HSE06 predicts that a Ge$_{\mathrm{In}}$ center (site 1 of 2) in indium gallium aluminum phosphide In$_2$Ga$_3$Al$_3$P$_8$ (Pm, No. 6) (1-in-4 replacement) has a calculated largest gap near E$_F$ of 1.252 eV and a calculated electronic gap between occupied and empty levels of 0.000 eV.